DFT results

Calculations on gaseous SiH3(SiMe3) (name: (trimethylsilyl)silane) with PBE0-D3(BJ)//ωB97X-D3(BJ) yield a vertical ionization energy of 9.33 eV and an adiabatic ionization energy of 8.41 eV.